DFT results

Within rSCAN, HfO8TiW2 [Cmm2] is found to have a density of states within about 0.4 eV of the Fermi level of 0.337 states/eV per atom.